DFT results

When the reaction O-Zr(NMe2)(OH)2* + H2O → O-Zr(OH)3* + HNMe2 (co-reactant's ligand exchange; following O-H* + Zr(NMe2)4 → O-Zr(NMe2)3* + HNMe2 and then O-Zr(NMe2)3* + H2O → O-Zr(NMe2)2(OH)* + HNMe2 and then O-Zr(NMe2)2(OH)* + H2O → O-Zr(NMe2)(OH)2* + HNMe2; the grafted Zr is bonded to one O and one OH of the surface) on (101) surface of α-cristobalite SiO2 with 4.9 Q³ silanols per nm² (lateral cell size 1.63 nm²) is calculated with rev-vdW-DF2//r²SCAN+rVV10 (remark: not checked against measurements), the adsorption energy E_ads of the reactant (negative = exothermic) is -0.81 eV, the reaction energy with reactants and products at infinite separation is -0.51 eV, the pre-desorption reaction energy E_rxn (vs. separated reactants) is -1.48 eV and the desorption energy of the gaseous byproduct is 0.97 eV.
We ran rev-vdW-DF2//r²SCAN+rVV10 on the reaction OH* + NH3 → NH2* + H2O (surface group's replacement) on hydroxylated anatase TiO2(001), with 4.7 terminal OH per nm² (1.28 nm² cell) (remark: not checked against measurements) and found that its E_ads before reaction (negative = bound) is -0.74 eV, its energy of the separated products relative to the separated reactants is 0.77 eV, its pre-desorption reaction energy, from separated reactants to adsorbed products is 0.34 eV and its desorption energy E_des (gaseous product) is 0.43 eV.
We ran r²SCAN+rVV10 on the etch step (*N)2SiF2 + Cl(g) → (*N)SiClF2 + *N• (Cl• breaking the Si-N back bond, from the Si side; once the site has reacted with 1 HF; the site also has a dative bond to *NH2) on (0001) surface of β-Si3N4 covered with 6.0 F/nm² and 6.0 NH/nm² (A = 1.50 nm² per surface cell) (remark: not checked against measurements; the gas has taken charge in one state, which semilocal DFT tends to put too low; without the halogen atom's spin-orbit coupling) and found that its E_ads before reaction (negative = bound) is -0.52 eV.
When the ligand transfer F* + CH3COCl → Cl* + CH3COF, which hands Cl to a top Zn atom (originally bonded to 4 F and 1 O) on fluorinated wurtzite ZnO(10-10) with 11.9 F/nm² (A = 1.34 nm² per surface cell) is calculated with ωB97M-V//r²SCAN+rVV10 (remark: not checked against measurements; other bonds change too; the surface is metastable, as it has a lower form), the E_ads before reaction (negative = bound) is -0.83 eV.
When the etch step (*Ge)2(*GeI)GeI + HF(g) → (*Ge)2GeIF + *GeHI (HF breaking the Ge-Ge dimer bond) on Ge(100)-(2×1):I with one I on each dimer atom (A = 1.28 nm² per surface cell) is calculated with HSE06-D3(BJ)//r²SCAN+rVV10 with a ωB97M-V cluster correction (remark: not checked against measurements), the E_ads before reaction (negative = bound) is -0.20 eV and the ΔE_rxn (separated reactants → product) is 0.81 eV.
We ran rev-vdW-DF2//r²SCAN+rVV10 on the ligand transfer F* + SiBr4 → Br* + SiFBr3, which hands Br to a top Al atom (originally bonded to 2 O and 2 F) on fluorinated α-Al2O3(0001), θ(F) = 10.2 nm⁻² (A = 1.37 nm² per surface cell) (remark: not checked against measurements; the starting site has a lower form) and found that its E_ads before reaction (negative = bound) is -0.26 eV, its ΔE (separated reactants → separated products) is -0.28 eV, its energy of the adsorbed product state with respect to the separated reactants is -0.66 eV and its desorption energy of the product molecule is 0.38 eV.
When the etch step F(g) → F (on the site's own C), with the surface's C-C parted (the first reaction of F• near the C-C back bond of (*C)2(*CF)CF) on F-saturated diamond(100)-(2×1) dimer rows, one F per dimer atom (A = 1.01 nm² per surface cell) is calculated with rev-vdW-DF2//r²SCAN+rVV10 (remark: not checked against measurements), the E_ads before reaction (negative = bound) is -0.16 eV and the ΔE_rxn (separated reactants → product) is 1.17 eV.
We ran rev-vdW-DF2//r²SCAN+rVV10 on the etch step NF3(g) → F (on 1 Si) + NF2 (on 1 Si) (NF3 breaking its N-F bond) on clean 2×2 adatom–rest-atom reconstructed Si(111) (A = 1.54 nm² per surface cell) (remark: not checked against measurements) and found that its E_ads before reaction (negative = bound) is -0.19 eV and its ΔE_rxn (separated reactants → product) is -4.69 eV.
We ran r²SCAN+rVV10 on the reaction O-H* + Si2Cl6 → O-Si(SiCl3)Cl2* + HCl (first ligand exchange; SiCl3 = trichlorosilyl) on hydroxylated rutile SnO2(110) with 4.7 terminal OH and 4.7 bridging OH per nm² (lateral cell area of 1.29 nm²) (remark: not checked against measurements; sensitive to the slab's thickness) and found that its E_ads before reaction (negative = bound) is -0.52 eV, its energy of the separated products relative to the separated reactants is -0.54 eV, its overall reaction energy at the best site found, separated reactants to separated products is -0.65 eV, its pre-desorption reaction energy, from separated reactants to adsorbed products is -0.73 eV and its desorption energy E_des (gaseous product) is 0.19 eV.
We ran ωB97M-V//r²SCAN+rVV10 on the reaction AsH3(g) + Cl* → AsH2* + HCl(g) (exchange with a surface group; the molecule's H atom bonds to the surface group's Cl atom, and the rest of the molecule stays on the surface) at a surface Al atom on otherwise adsorbate-free AlSb(110) surface (neighbouring Sb atom carrying H, lateral cell area 1.61 nm²) (remark: not checked against measurements) and found that its E_ads before reaction (negative = bound) is -0.99 eV and its energy of the separated products relative to the separated reactants is 1.27 eV.
We ran RPBE//r²SCAN+rVV10 on the reaction Zn(C2H5)2(g) → ZnC2H5* + C2H5* (dissociative adsorption; ZnC2H5 goes to the As atom and C2H5 to the Ga atom) at the two atoms of one dimer (bare Ga and bare As) on c(4×4)α reconstruction of clean GaAs(001) (dimer in the middle position of its block, in-plane cell area 1.28 nm²) (remark: not checked against measurements) and found that its E_ads before reaction (negative = bound) is 0.38 eV and its reaction energy ΔE, separated reactants → product is 0.27 eV.
When the reaction OH* + H2O2 → OOH* + H2O (surface group's replacement) on hydroxylated hexagonal La2O3(0001) surface with 10.0 OH/nm² (lateral cell area of 1.20 nm²) is calculated with r²SCAN+rVV10 (remark: not checked against measurements), the E_ads before reaction (negative = bound) is -1.31 eV and the overall reaction energy at the best site found, separated reactants to separated products is -0.59 eV.
When the reaction SiH3Cl(g) → SiH3* + Cl* (dissociative adsorption; SiH3 goes to the Ge atom and Cl to the Sn atom) at the two atoms of one dimer (bare Ge and bare Sn) on otherwise H-terminated Ge(001)-(2×1) (lateral cell area of 2.56 nm²) is calculated with HSE06-D3(BJ)//r²SCAN+rVV10 (remark: not checked against measurements), the E_ads before reaction (negative = bound) is -0.63 eV and the reaction energy ΔE, separated reactants → product is -1.60 eV.
When the reaction Ga(CH3)3(g) + H* → Ga(CH3)2* + CH4(g) (exchange with a surface group; the two bonds swap partners) at a surface Ge atom next to Si on H-terminated Si(001)-(2×1) (lateral cell size 2.36 nm²) is calculated with RPBE//r²SCAN+rVV10 (remark: not checked against measurements), the adsorption energy E_ads of the reactant (negative = exothermic) is 0.27 eV, the reaction energy with reactants and products at infinite separation is -0.81 eV, the pre-desorption reaction energy E_rxn (vs. separated reactants) is -0.60 eV and the desorption energy of the gaseous byproduct is -0.21 eV.
We ran rev-vdW-DF2//r²SCAN+rVV10 on the reaction CH4(g) → CH3* + H* (dissociative adsorption; CH3 goes to the In rest atom and H to the In adatom) at an adatom and the nearest rest atom (bare In and bare In) on clean InN(0001) surface with indium adatoms in a (2×2) arrangement (lateral cell area of 1.30 nm²) (remark: not checked against measurements; its electronic state is in doubt; the surface has already gained unpaired spins) and found that its E_ads before reaction (negative = bound) is -0.20 eV.
When the etch step *TiBr + HBr(g) → *TiBr-Br + H (on 1 O) (HBr splitting its H-Br bond; once the site has reacted with 1 HBr) on clean TiO2-terminated (001) surface of tetragonal SrTiO3 (A = 1.21 nm² per surface cell) is calculated with r²SCAN+rVV10 (remark: not checked against measurements), the E_ads before reaction (negative = bound) is -0.55 eV.
We ran HSE06-D3(BJ)//r²SCAN+rVV10 on the reaction O-H* + TiCl4 → O-TiCl3* + HCl (first ligand exchange) on hydroxylated m-HfO2(001) with 7.6 bridging OH per nm² (lateral cell size 1.06 nm²) (remark: not checked against measurements) and found that its adsorption energy E_ads of the reactant (negative = exothermic) is -2.42 eV, its reaction energy with reactants and products at infinite separation is -1.51 eV, its reaction energy ΔE at the best site sampled, with reactants and products at infinite separation is -1.85 eV, its pre-desorption reaction energy E_rxn (vs. separated reactants) is -2.10 eV and its desorption energy of the gaseous byproduct is 0.59 eV.
When the reaction AsH3(g) → AsH2* + H* (dissociative adsorption; AsH2 goes to the In atom and H to the P atom) at two top atoms that face each other across a trough (bare In and bare P) on InP(110) (clean surface) (lateral cell size 1.47 nm²) is calculated with HSE06-D3(BJ)//r²SCAN+rVV10 (remark: not checked against measurements), the adsorption energy E_ads of the reactant (negative = exothermic) is -0.80 eV and the product energy relative to the isolated reactants is -0.90 eV.
We ran HSE06-D3(BJ)//r²SCAN+rVV10 on the reaction O-H* + Ta(NMe2)5 → O-Ta(NMe2)4* + HNMe2 (first ligand exchange) on hydroxylated (111) surface of bixbyite-type In2O3, bearing 3.4 bridging OH groups per square nanometre (lateral cell area of 1.78 nm²) (remark: not checked against measurements) and found that its E_ads before reaction (negative = bound) is -1.54 eV, its energy of the separated products relative to the separated reactants is -1.68 eV and its overall reaction energy at the best site found, separated reactants to separated products is -2.18 eV.
We ran HSE06-D3(BJ)//r²SCAN+rVV10 on the ligand transfer F* + NbCl5 → Cl* + NbFCl4, which hands Cl to a top Al atom (originally bonded to 5 F) on 5-fold site of α-AlF3(01-12) (A = 1.92 nm² per surface cell) (remark: not checked against measurements) and found that its E_ads before reaction (negative = bound) is -1.68 eV.
When the etch step F2(g) → F (on 1 O) + F (on 1 W) (F2 breaking its F-F bond) on clean monoclinic WO3(001) surface (A = 1.08 nm² per surface cell) is calculated with rev-vdW-DF2//r²SCAN+rVV10 (remark: not checked against measurements), the E_ads before reaction (negative = bound) is -0.21 eV and the ΔE_rxn (separated reactants → product) is -1.32 eV.
When the reaction NH3(g) → NH2* + H* (dissociative adsorption; NH2 goes to the Ga atom and H to the N atom) at two bonded surface atoms (bare Ga and bare N) on clean GaN(10-10) under −1.5% biaxial strain (lateral cell area of 1.28 nm²) is calculated with rev-vdW-DF2//r²SCAN+rVV10 (remark: not checked against measurements), the E_ads before reaction (negative = bound) is -1.56 eV and the reaction energy relative to the separated reactants, product at the best site found is -1.96 eV.
We ran r²SCAN+rVV10 on the reaction N-TiF3* + NH3 → N-TiF2(NH2)* + HF (co-reactant's ligand exchange; following N-H* + TiF4 → N-TiF3* + HF; the grafted Ti is bonded to one N of the surface) on TiN(111), with a full layer of NH in the places of the next N (lateral cell area of 0.93 nm²) (remark: not checked against measurements) and found that its E_ads before reaction (negative = bound) is -0.56 eV, its energy of the separated products relative to the separated reactants is 1.31 eV, its pre-desorption reaction energy, from separated reactants to adsorbed products is 0.62 eV and its desorption energy E_des (gaseous product) is 0.69 eV.
When the reaction N2H4 → NHNH2* + H* (dissociative adsorption) on InAs(110) surface, no adsorbates or surface termination groups (lateral cell area of 1.57 nm²) is calculated with rev-vdW-DF2//r²SCAN+rVV10 (remark: not checked against measurements), the E_ads before reaction (negative = bound) is -1.08 eV, the reaction energy ΔE, separated reactants → product is 0.53 eV and the reaction energy relative to the separated reactants, product at the best site found is -0.20 eV.